{"compound": "Ag3Ru2Sb(SO4)6", "space_group": "P1, No. 1", "method": "r2SCAN+U", "shear modulus [GPa]": 17, "Young's modulus [GPa]": 44}
{"compound": "CsRb3Lu4Hf4O16", "space_group": "C2/m", "method": "DFT-r2SCAN", "shear modulus [GPa]": 27, "Young's modulus [GPa]": 69}